Computed values

With PET-MAD-S 1.6 (machine-learned potential), we obtain for a (010)-oriented surface of ordered ZnS0.4Se0.2Te0.4 in Cm, no. 8 (4.0 Å film) a surface energy of 0.32 J/m².
With r2SCAN, we obtain for a (010)-oriented surface of CoNiCu4 in Cm, no. 8 (4.9 Å film) a surface energy of 1.94 J/m².